At the MS2 level, tetragonal BaCdPbO₄ (I4mm, #107) (remark: doubtful: it includes the strain energy of another functional's geometry) shows an energy of mixing from Ba2PbO4 and Cd2PbO4 in the I4/mmm structure of 35.75 meV/atom.